{"compound": "V3Pd on a CdS(0001) substrate", "method": "r2SCAN with HSE06 band edges", "remark": "this method failed its lab check", "barrier height ΦBn [eV]": -0.36, "barrier height ΦBp [eV]": 2.52}
{"compound": "orthorhombic LaRh(010) contact on monoclinic ZrO2(111)", "method": "r2SCAN+rVV10 with HSE06 band edges", "remark": "this method failed a lab check: a barrier's change between two metals on one substrate", "barrier height ΦBn [eV]": 0.95, "barrier height ΦBp [eV]": 4.25}
{"compound": "MoSr–ZrO2 interface", "method": "r2SCAN", "remark": "a learned potential made the glass; this method failed a lab check: effective work function on HfO₂", "gate electrode EWF [eV]": 3.601}
{"compound": "cubic HfO2(110) with a monoclinic Ta2Te3(20-1) overlayer", "method": "r2SCAN+rVV10", "shortest interatomic distance across the interface [Å]": 2.91, "potential step due to the interface dipole [eV]": -0.08}
{"compound": "orthorhombic BaMgF4(010) with an α-Co2Si(001) overlayer", "method": "r2SCAN+rVV10", "shortest interatomic distance across the interface [Å]": 2.11, "potential step due to the interface dipole [eV]": 0.90}
{"compound": "Ta0.8Hf0.2O2.4 in contact with WSe2 monolayer", "method": "dielectric-dependent PBE0", "remark": "a learned potential made the glass; this method failed its lab check", "computed Eg of the dielectric [eV]": 5.756}
{"compound": "tetragonal SnF4(001) with a tetragonal Cu2HgGeS4(001) overlayer", "method": "r2SCAN+rVV10", "work of separation per unit area [J/m²]": 0.39, "shortest interatomic distance across the interface [Å]": 2.44, "potential step due to the interface dipole [eV]": -1.92}
{"compound": "cubic Ir(111) with a cubic HfB12(111) overlayer", "method": "r2SCAN+rVV10", "work of separation per unit area [J/m²]": 5.77, "shortest interatomic distance across the interface [Å]": 2.12, "V_CPD [eV]": 0.55}
{"compound": "tetragonal AgAlSe2(101) on top of tetragonal CdGeAs2(101), coincidence cell 2", "method": "r2SCAN+rVV10 with dielectric-dependent hybrid r2SCAN band edges", "remark": "this method missed its lab check", "valence band offset of AgAlSe2 with respect to CdGeAs2 [eV]": -1.66, "conduction band offset of AgAlSe2 with respect to CdGeAs2 [eV]": 0.66}
{"compound": "Ti3Nb–Al2O3 interface", "method": "r2SCAN", "remark": "a learned potential made the glass", "vacuum WF of the gate electrode with the dielectric removed [eV]": 3.707, "unrelaxed work of separation [J/m²]": 3.615}
{"compound": "crystalline Mo3Ni on amorphous Al2O3", "method": "r2SCAN", "remark": "a learned potential made the glass", "vacuum WF of the gate electrode with the dielectric removed [eV]": 4.478, "unrelaxed work of separation [J/m²]": 1.957}
{"compound": "Bi3Fe on amorphous SiO2", "method": "r2SCAN", "remark": "a learned potential made the glass", "gate electrode EWF [eV]": 4.025, "vacuum WF of the gate electrode with the dielectric removed [eV]": 4.046, "unrelaxed work of separation [J/m²]": 0.037}
{"compound": "phosphorene/GaSe bilayer", "method": "r2SCAN+rVV10 with HSE06 band edges", "conduction band offset of phosphorene with respect to GaSe [eV]": -0.432}
{"compound": "C54-TiSi2(111)/Si(001) interface with interstitial Cu", "system": "1.12×10¹⁴/cm²", "method": "HSE06", "remark": "another sort of site lies lower; an idealized interface; the same calculation in r2SCAN failed its lab check", "n-type Schottky barrier height [eV]": 0.58, "φB,p [eV]": 0.57}
{"compound": "CoTa–ZrO2 interface", "method": "r2SCAN", "remark": "a learned potential made the glass; this method failed a lab check: effective work function on HfO₂", "gate electrode EWF [eV]": 4.012}
{"compound": "Cl as an interstitial at the interface of TiN(001) on Si(001)", "system": "1.35×10¹⁴ per cm²", "method": "r2SCAN", "remark": "the Fermi level reaches a band edge; a lone dopant may differ; an idealized interface; this method failed its lab check", "n-type Schottky barrier height [eV]": 0.78, "φB,p [eV]": 0.00}
{"compound": "interfacial carbon impurity on silicon lattice sites, ScSi(010) on Si(001)", "system": "1.69×10¹⁴/cm²", "method": "r2SCAN", "remark": "another sort of site lies lower; the Fermi level reaches a band edge; a lone dopant may differ; an idealized interface; this method failed its lab check", "change in the conduction-band Schottky barrier with dopant segregation (doped − undoped) [eV]": 0.24}
{"compound": "MoSTe on WTeSe", "method": "r2SCAN+rVV10 with HSE06 band edges", "remark": "this method failed a lab check: barrier for holes", "valence band offset of WTeSe with respect to MoSTe [eV]": -0.591}
{"compound": "junction between β-Ga2O3 and β-(AlxGa1−x)2O3 (x = 0.375), strained to β-AlGaO3 (−201)", "method": "a dielectric-dependent hybrid+SOC", "conduction band offset of β-Al0.75Ga1.25O3 with respect to β-Ga2O3 [eV]": 0.604, "computed bandgap of β-Ga2O3 [eV]": 5.244, "computed bandgap of β-Al0.75Ga1.25O3 [eV]": 5.993}
{"compound": "Al0.8Si0.2O0.36N0.83 in contact with 4H-SiC", "method": "r2SCAN with hybrid band edges", "remark": "a learned potential made the glass; this method failed a lab check: barrier for electrons", "conduction band discontinuity (Al0.8Si0.2O0.36N0.83 relative to 4H-SiC) [eV]": 0.695}
{"compound": "crystalline MoWN2–ZrO2 interface, interfacial oxygen 4.5 nm⁻²", "method": "r2SCAN", "remark": "a learned potential made the glass; this method failed its lab check", "gate electrode EWF [eV]": 4.686}
{"compound": "tetragonal Bi2O2Se(101) with a hexagonal YCuO2(10-10) overlayer", "method": "r2SCAN+rVV10", "work of separation per unit area [J/m²]": 0.61, "shortest interatomic distance across the interface [Å]": 2.27, "potential step due to the interface dipole [eV]": 0.70}
{"compound": "Ta5Sb4 on a Si(111) substrate", "method": "r2SCAN with HSE06 band edges", "remark": "this method failed its lab check", "barrier height ΦBn [eV]": 0.47, "barrier height ΦBp [eV]": 0.65}
{"compound": "Cr3Ga on CdS(0001)", "method": "r2SCAN", "energy per unit interface area [J/m²]": 1.17}
{"compound": "monoclinic ZrSe3(001) with a cubic TiN(100) overlayer", "method": "r2SCAN+rVV10", "shortest interatomic distance across the interface [Å]": 2.88, "potential step due to the interface dipole [eV]": -2.17}
{"compound": "Pd2Ge on Ga2AsSb(001)", "method": "r2SCAN with HSE06 band edges", "remark": "this method failed a lab check: a barrier's change between two contacts on one III–V crystal; this method failed a lab check: a barrier's change between two nitrides or other such compounds on Si or Ge", "barrier height ΦBn [eV]": 0.24, "barrier height ΦBp [eV]": 0.17}
{"compound": "tetragonal InGaP2(001) [zincblende (100)] on top of cubic AlAs(100), coincidence cell 2", "method": "r2SCAN+rVV10 with dielectric-dependent hybrid r2SCAN band edges", "remark": "not checked against measurements", "valence band offset of InGaP2 with respect to AlAs [eV]": 0.26, "conduction band offset of InGaP2 with respect to AlAs [eV]": -0.08}
{"compound": "cubic MgTe2(110) with a trigonal La2O3(0001) overlayer", "method": "r2SCAN+rVV10", "work of separation per unit area [J/m²]": 1.02, "shortest interatomic distance across the interface [Å]": 1.88, "potential step due to the interface dipole [eV]": -1.47}
{"compound": "TiN(001) on RuSi(110) (caesium chloride structure)", "method": "r2SCAN+rVV10", "interface separation energy [J/m²]": 1.71, "metal–substrate work of adhesion Wa (not exceeding 2σ_metal) [J/m²]": 1.71, "contact angle θ [degrees]": 92, "interlayer distance at the interface [Å]": 2.34}
{"compound": "RhPb on a SiGe(110) substrate", "method": "r2SCAN", "energy per unit interface area [J/m²]": -0.30}
{"compound": "hexagonal VB2(10-12) contact on monoclinic ScTaO4(11-1)", "method": "r2SCAN+rVV10 with HSE06 band edges", "remark": "this method failed a lab check: a barrier's change between two metals on one substrate", "barrier height ΦBn [eV]": 1.57, "barrier height ΦBp [eV]": 4.22}
{"compound": "orthorhombic SrCaSi(101) with an orthorhombic CaNb2O4(010) overlayer", "method": "r2SCAN+rVV10", "work of separation per unit area [J/m²]": 1.40, "shortest interatomic distance across the interface [Å]": 2.37, "potential step due to the interface dipole [eV]": -0.61}